At the transition-state theory with Eckart tunneling on PBE0-D3(BJ)//ωB97X-D3(BJ) level, MoO2Cl2 + Ga(CH3)3 → MoO2(CH3)Cl + Ga(CH3)2Cl (gas-phase ligand exchange) (remark: not checked against measurements; overstated, as the saddle lies below the reactants) shows a log10 of the rate constant in cm³ molecule⁻¹ s⁻¹ (100 °C, high-pressure limit) of -15.4, a log10 of the rate constant in cm³ molecule⁻¹ s⁻¹ (200 °C, high-pressure limit) of -15.4, a log10 of the rate constant in cm³ molecule⁻¹ s⁻¹ (300 °C, high-pressure limit) of -15.3 and a log10 of the rate constant in cm³ molecule⁻¹ s⁻¹ (400 °C, high-pressure limit) of -15.2.
According to transition-state theory with Eckart tunneling on PBE0-D3(BJ)//ωB97X-D3(BJ), the gas-phase abstraction step Al(CH3CH(CH3)O)(CH3)2 + O → Al(CH3CH(CH2)O)(CH3)2 + OH (remark: in ωB97M-V at 300 °C it's limited by collisions, so only an upper bound; overstated, as the saddle lies below the reactants; the pair may be trapped as a complex) has a log10 of the rate constant in cm³ molecule⁻¹ s⁻¹ (100 °C, high-pressure limit) of -9.2, a log10 of the rate constant in cm³ molecule⁻¹ s⁻¹ (200 °C, high-pressure limit) of -9.2, a log10 of the rate constant in cm³ molecule⁻¹ s⁻¹ (300 °C, high-pressure limit) of -9.1 and a log10 of the rate constant in cm³ molecule⁻¹ s⁻¹ (400 °C, high-pressure limit) of -9.1.
According to transition-state theory with Eckart tunneling on r2SCAN-D4//ωB97X-D3(BJ), the gas-phase ligand exchange SiH(OCH3)3 + BH3 → SiH2(OCH3)2 + BH2OCH3 (remark: not checked against measurements; overstated, as the saddle lies below the reactants) has a log10 of the rate constant in cm³ molecule⁻¹ s⁻¹ (100 °C, high-pressure limit) of -13.3, a log10 of the rate constant in cm³ molecule⁻¹ s⁻¹ (200 °C, high-pressure limit) of -13.5, a log10 of the rate constant in cm³ molecule⁻¹ s⁻¹ (300 °C, high-pressure limit) of -13.6 and a log10 of the rate constant in cm³ molecule⁻¹ s⁻¹ (400 °C, high-pressure limit) of -13.7.
At the transition-state theory with Eckart tunneling on PBE0-D3(BJ)//ωB97X-D3(BJ) level, the gas-phase reaction NH3 + SiCl(OSiH3)3 → HCl + Si(NH2)(OSiH3)3 (second reactant: a molecular model of a chloride; surface modeled: silica) (remark: not checked against measurements) shows a log10 of the rate constant in cm³ molecule⁻¹ s⁻¹ (100 °C, high-pressure limit) of -19.7, a log10 of the rate constant in cm³ molecule⁻¹ s⁻¹ (200 °C, high-pressure limit) of -18.6, a log10 of the rate constant in cm³ molecule⁻¹ s⁻¹ (300 °C, high-pressure limit) of -17.8 and a log10 of the rate constant in cm³ molecule⁻¹ s⁻¹ (400 °C, high-pressure limit) of -17.2.
According to transition-state theory with Eckart tunneling on CCSD(T)//ωB97X-D3(BJ), the gas-phase reaction B(CH3)3 + PH3 → CH3B(CH3)PH2 + CH4 (remark: the same calculation in ωB97M-V missed its lab check on rates) has a log10 of the rate constant in cm³ molecule⁻¹ s⁻¹ (100 °C, high-pressure limit) of -30.9, a log10 of the rate constant in cm³ molecule⁻¹ s⁻¹ (200 °C, high-pressure limit) of -27.4, a log10 of the rate constant in cm³ molecule⁻¹ s⁻¹ (300 °C, high-pressure limit) of -24.9 and a log10 of the rate constant in cm³ molecule⁻¹ s⁻¹ (400 °C, high-pressure limit) of -23.2.
According to transition-state theory with Eckart tunneling on ωB97M-V//ωB97X-D3(BJ), the gas-phase reaction Ti(CH3)Cl3 + HI → Ti(CH3)Cl2I + HCl (remark: this method missed its lab check on rates) has a log10 of the rate constant in cm³ molecule⁻¹ s⁻¹ (100 °C, high-pressure limit) of -22.3, a log10 of the rate constant in cm³ molecule⁻¹ s⁻¹ (200 °C, high-pressure limit) of -20.3, a log10 of the rate constant in cm³ molecule⁻¹ s⁻¹ (300 °C, high-pressure limit) of -19.0 and a log10 of the rate constant in cm³ molecule⁻¹ s⁻¹ (400 °C, high-pressure limit) of -18.0.
According to transition-state theory with Eckart tunneling on PW6B95-D3(BJ)//ωB97X-D3(BJ), the gas-phase protolysis Ga(C2H5)3 + CH3C(O)OH → Ga(CH3C(O)O)(C2H5)2 + C2H6 (remark: the same calculation in ωB97M-V missed its lab check on rates; overstated, as the saddle lies below the reactants) has a log10 of the rate constant in cm³ molecule⁻¹ s⁻¹ (100 °C, high-pressure limit) of -11.5, a log10 of the rate constant in cm³ molecule⁻¹ s⁻¹ (200 °C, high-pressure limit) of -12.3, a log10 of the rate constant in cm³ molecule⁻¹ s⁻¹ (300 °C, high-pressure limit) of -12.8 and a log10 of the rate constant in cm³ molecule⁻¹ s⁻¹ (400 °C, high-pressure limit) of -13.2.
At the transition-state theory with Eckart tunneling on ωB97M-V//ωB97X-D3(BJ) level, gas-phase SiH2Cl2 activation by Pt(CH3)2(CO)2 through oxidative addition to yield Pt(SiH2Cl)(CH3)2Cl(CO)2 (remark: this method missed its lab check on rates; part of the path wasn't followed, so the barrier may be higher; may be far slower at low pressure) shows a log10 of the rate constant in cm³ molecule⁻¹ s⁻¹ (100 °C, high-pressure limit) of -38.7, a log10 of the rate constant in cm³ molecule⁻¹ s⁻¹ (200 °C, high-pressure limit) of -33.7, a log10 of the rate constant in cm³ molecule⁻¹ s⁻¹ (300 °C, high-pressure limit) of -30.5 and a log10 of the rate constant in cm³ molecule⁻¹ s⁻¹ (400 °C, high-pressure limit) of -28.2.
At the transition-state theory with Eckart tunneling on ωB97M-V//ωB97X-D3(BJ) level, the gas-phase insertion CrO2Cl2 + SiF2 → CrO2(SiClF2)Cl (remark: this method missed its lab check on rates; may be far slower at low pressure) shows a log10 of the rate constant in cm³ molecule⁻¹ s⁻¹ (100 °C, high-pressure limit) of -16.8, a log10 of the rate constant in cm³ molecule⁻¹ s⁻¹ (200 °C, high-pressure limit) of -16.3, a log10 of the rate constant in cm³ molecule⁻¹ s⁻¹ (300 °C, high-pressure limit) of -15.9 and a log10 of the rate constant in cm³ molecule⁻¹ s⁻¹ (400 °C, high-pressure limit) of -15.6.
According to transition-state theory with Eckart tunneling on ωB97M-V//ωB97X-D3(BJ), the gas-phase reaction Hf(N(CH3)2)3Cp + HOSiH2OSiH2OH → Hf(OSiH2OSiH2OH)(N(CH3)2)2Cp + HN(CH3)2 (path: direct proton transfer from the second OH; second reactant: a molecular model of a pair of neighbouring silanols; surface modeled: silica) (remark: not checked against measurements; overstated, as the saddle lies below the reactants) has a log10 of the rate constant in cm³ molecule⁻¹ s⁻¹ (100 °C, high-pressure limit) of -11.8, a log10 of the rate constant in cm³ molecule⁻¹ s⁻¹ (200 °C, high-pressure limit) of -13.2, a log10 of the rate constant in cm³ molecule⁻¹ s⁻¹ (300 °C, high-pressure limit) of -14.1 and a log10 of the rate constant in cm³ molecule⁻¹ s⁻¹ (400 °C, high-pressure limit) of -14.7.
At the transition-state theory with Eckart tunneling on r2SCAN-D4//ωB97X-D3(BJ) level, the gas-phase ligand exchange MoO2(acac)2 + AlCl3 → MoO2(acac)Cl + Al(acac)Cl2 (acac: acetylacetonate) (remark: not checked against measurements; in ωB97M-V at 300 °C it's limited by collisions, so only an upper bound; part of the path wasn't followed, so the barrier may be higher; overstated, as the saddle lies below the reactants) shows a log10 of the rate constant in cm³ molecule⁻¹ s⁻¹ (100 °C, high-pressure limit) of -9.6, a log10 of the rate constant in cm³ molecule⁻¹ s⁻¹ (200 °C, high-pressure limit) of -9.6, a log10 of the rate constant in cm³ molecule⁻¹ s⁻¹ (300 °C, high-pressure limit) of -9.6 and a log10 of the rate constant in cm³ molecule⁻¹ s⁻¹ (400 °C, high-pressure limit) of -9.6.
According to transition-state theory with Eckart tunneling on r2SCAN-D4//ωB97X-D3(BJ), the gas-phase reaction Ru(C2H5)Cp(CO) + Si(NH2)(OSiH3)3 → RuH(NHSi(OSiH3)3)(C2H5)Cp(CO) (second reactant: a molecular model of an amino group on oxide; surface modeled: silicon oxynitride) (remark: not checked against measurements) has a log10 of the rate constant in cm³ molecule⁻¹ s⁻¹ (100 °C, high-pressure limit) of -24.3, a log10 of the rate constant in cm³ molecule⁻¹ s⁻¹ (200 °C, high-pressure limit) of -22.9, a log10 of the rate constant in cm³ molecule⁻¹ s⁻¹ (300 °C, high-pressure limit) of -22.0 and a log10 of the rate constant in cm³ molecule⁻¹ s⁻¹ (400 °C, high-pressure limit) of -21.3.
At the transition-state theory with Eckart tunneling on PBE0-D3(BJ)//ωB97X-D3(BJ) level, PtF6 + TiCl4 → PtClF5 + TiCl3F (gas-phase ligand exchange) (remark: not checked against measurements; in ωB97M-V at 300 °C it's limited by collisions, so only an upper bound; overstated, as the saddle lies below the reactants; the pair may be trapped as a complex; strong spin-orbit coupling is left out) shows a log10 of the rate constant in cm³ molecule⁻¹ s⁻¹ (100 °C, high-pressure limit) of -10.1, a log10 of the rate constant in cm³ molecule⁻¹ s⁻¹ (200 °C, high-pressure limit) of -10.7, a log10 of the rate constant in cm³ molecule⁻¹ s⁻¹ (300 °C, high-pressure limit) of -11.2 and a log10 of the rate constant in cm³ molecule⁻¹ s⁻¹ (400 °C, high-pressure limit) of -11.5.
At the transition-state theory with Eckart tunneling on r2SCAN-D4//ωB97X-D3(BJ) level, gas-phase H2O activation by Pt(CH3)2(CO)2 through oxidative addition to yield PtH(CH3)2(OH)(CO)2 (remark: the same calculation in ωB97M-V missed its lab check on rates; may be far slower at low pressure) shows a log10 of the rate constant in cm³ molecule⁻¹ s⁻¹ (100 °C, high-pressure limit) of -48.9, a log10 of the rate constant in cm³ molecule⁻¹ s⁻¹ (200 °C, high-pressure limit) of -41.5, a log10 of the rate constant in cm³ molecule⁻¹ s⁻¹ (300 °C, high-pressure limit) of -36.6 and a log10 of the rate constant in cm³ molecule⁻¹ s⁻¹ (400 °C, high-pressure limit) of -33.1.
At the transition-state theory with Eckart tunneling on CCSD(T)//ωB97X-D3(BJ) level, WO2Cl2 + AlH(CH3)2 → WH(O)2Cl + Al(CH3)2Cl (gas-phase ligand exchange) (remark: not checked against measurements; in ωB97M-V at 300 °C it's limited by collisions, so only an upper bound; overstated, as the saddle lies below the reactants; its basis overbinds saddles with such heavy atoms, so the barrier is probably too low) shows a log10 of the rate constant in cm³ molecule⁻¹ s⁻¹ (100 °C, high-pressure limit) of -9.5, a log10 of the rate constant in cm³ molecule⁻¹ s⁻¹ (200 °C, high-pressure limit) of -9.4, a log10 of the rate constant in cm³ molecule⁻¹ s⁻¹ (300 °C, high-pressure limit) of -9.5 and a log10 of the rate constant in cm³ molecule⁻¹ s⁻¹ (400 °C, high-pressure limit) of -9.8.
According to transition-state theory with Eckart tunneling on ωB97M-V//ωB97X-D3(BJ), the gas-phase ligand exchange RhCl(CO)2 + SiF4 → RhF(CO)2 + SiClF3 (remark: not checked against measurements; in ωB97M-V at 300 °C it's limited by the products' separation, so only an upper bound; overstated, as the saddle lies below the reactants) has a log10 of the rate constant in cm³ molecule⁻¹ s⁻¹ (100 °C, high-pressure limit) of -25.3, a log10 of the rate constant in cm³ molecule⁻¹ s⁻¹ (200 °C, high-pressure limit) of -21.7, a log10 of the rate constant in cm³ molecule⁻¹ s⁻¹ (300 °C, high-pressure limit) of -19.4 and a log10 of the rate constant in cm³ molecule⁻¹ s⁻¹ (400 °C, high-pressure limit) of -17.7.
According to transition-state theory with Eckart tunneling on PW6B95-D3(BJ)//ωB97X-D3(BJ), the gas-phase protolysis Ni(Me-amd)2 + N2H4 → Ni(Me-amd)(NH2NH) + HMe-amd (HMe-amd: N,N'-dimethylacetamidine, Me-amd: N,N'-dimethylacetamidinate) (remark: the same calculation in ωB97M-V missed its lab check on rates; overstated, as the saddle lies below the reactants) has a log10 of the rate constant in cm³ molecule⁻¹ s⁻¹ (100 °C, high-pressure limit) of -13.4, a log10 of the rate constant in cm³ molecule⁻¹ s⁻¹ (200 °C, high-pressure limit) of -13.1, a log10 of the rate constant in cm³ molecule⁻¹ s⁻¹ (300 °C, high-pressure limit) of -13.3 and a log10 of the rate constant in cm³ molecule⁻¹ s⁻¹ (400 °C, high-pressure limit) of -13.4.
At the transition-state theory with Eckart tunneling on PBE0-D3(BJ)//ωB97X-D3(BJ) level, the gas-phase protolysis Cu(iPr-amd) + HN(CH3)2 → Cu(N(CH3)2) + HiPr-amd (HiPr-amd: N,N'-diisopropylacetamidine, iPr-amd: N,N'-diisopropylacetamidinate) (remark: the same calculation in ωB97M-V missed its lab check on rates; in ωB97M-V at 300 °C it's limited by the products' separation, so only an upper bound; overstated, as the saddle lies below the reactants; the pair may be trapped as a complex) shows a log10 of the rate constant in cm³ molecule⁻¹ s⁻¹ (100 °C, high-pressure limit) of -19.2, a log10 of the rate constant in cm³ molecule⁻¹ s⁻¹ (200 °C, high-pressure limit) of -16.9, a log10 of the rate constant in cm³ molecule⁻¹ s⁻¹ (300 °C, high-pressure limit) of -15.4 and a log10 of the rate constant in cm³ molecule⁻¹ s⁻¹ (400 °C, high-pressure limit) of -14.3.
According to transition-state theory with Eckart tunneling on PW6B95-D3(BJ)//ωB97X-D3(BJ), the gas-phase oxidative addition Mo(EtCp)2 + CH3CH2I → Mo(C2H5)(EtCp)2I (remark: the same calculation in ωB97M-V missed its lab check on rates; needs a change of spin, so may be far slower; may be far slower at low pressure; a path in another spin may be far faster; backside and radical paths weren't searched) has a log10 of the rate constant in cm³ molecule⁻¹ s⁻¹ (100 °C, singlet path, high-pressure limit) of -22.7, a log10 of the rate constant in cm³ molecule⁻¹ s⁻¹ (200 °C, singlet path, high-pressure limit) of -21.5, a log10 of the rate constant in cm³ molecule⁻¹ s⁻¹ (300 °C, singlet path, high-pressure limit) of -20.7 and a log10 of the rate constant in cm³ molecule⁻¹ s⁻¹ (400 °C, singlet path, high-pressure limit) of -20.1.
According to transition-state theory with Eckart tunneling on PW6B95-D3(BJ)//ωB97X-D3(BJ), YCl3 + SiH2Cl2 → YHCl2 + SiHCl3 (gas-phase ligand exchange) (remark: not checked against measurements; in ωB97M-V at 300 °C it's limited by the products' separation, so only an upper bound) has a log10 of the rate constant in cm³ molecule⁻¹ s⁻¹ (100 °C, high-pressure limit) of -28.7, a log10 of the rate constant in cm³ molecule⁻¹ s⁻¹ (200 °C, high-pressure limit) of -24.4, a log10 of the rate constant in cm³ molecule⁻¹ s⁻¹ (300 °C, high-pressure limit) of -21.6 and a log10 of the rate constant in cm³ molecule⁻¹ s⁻¹ (400 °C, high-pressure limit) of -19.6.
At the transition-state theory with Eckart tunneling on PBE0-D3(BJ)//ωB97X-D3(BJ) level, the gas-phase reaction HfCl2I2 + HI → HfClI3 + HCl (remark: the same calculation in ωB97M-V missed its lab check on rates) shows a log10 of the rate constant in cm³ molecule⁻¹ s⁻¹ (100 °C, high-pressure limit) of -17.2, a log10 of the rate constant in cm³ molecule⁻¹ s⁻¹ (200 °C, high-pressure limit) of -16.4, a log10 of the rate constant in cm³ molecule⁻¹ s⁻¹ (300 °C, high-pressure limit) of -15.8 and a log10 of the rate constant in cm³ molecule⁻¹ s⁻¹ (400 °C, high-pressure limit) of -15.3.
At the transition-state theory with Eckart tunneling on PBE0-D3(BJ)//ωB97X-D3(BJ) level, RuOF4 + AlI3 → RuOF3I + AlFI2 (gas-phase ligand exchange) (remark: not checked against measurements; in ωB97M-V at 300 °C it's limited by collisions, so only an upper bound; overstated, as the saddle lies below the reactants) shows a log10 of the rate constant in cm³ molecule⁻¹ s⁻¹ (100 °C, high-pressure limit) of -9.7, a log10 of the rate constant in cm³ molecule⁻¹ s⁻¹ (200 °C, high-pressure limit) of -9.7, a log10 of the rate constant in cm³ molecule⁻¹ s⁻¹ (300 °C, high-pressure limit) of -9.6 and a log10 of the rate constant in cm³ molecule⁻¹ s⁻¹ (400 °C, high-pressure limit) of -9.6.
At the transition-state theory with Eckart tunneling on ωB97M-V//ωB97X-D3(BJ) level, the gas-phase silylation NiCp(NO) + SiH4 → Ni(SiH3)(NO) + CpH (remark: not checked against measurements; spin-contaminated) shows a log10 of the rate constant in cm³ molecule⁻¹ s⁻¹ (100 °C, high-pressure limit) of -34.3, a log10 of the rate constant in cm³ molecule⁻¹ s⁻¹ (200 °C, high-pressure limit) of -29.4, a log10 of the rate constant in cm³ molecule⁻¹ s⁻¹ (300 °C, high-pressure limit) of -26.2 and a log10 of the rate constant in cm³ molecule⁻¹ s⁻¹ (400 °C, high-pressure limit) of -23.9.